DFT results

CdSnO3 in R-3, R-3 order with 62% unlike pairs by r2SCAN → energy relative to the R-3 order with 25% unlike pairs 141.3 meV/atom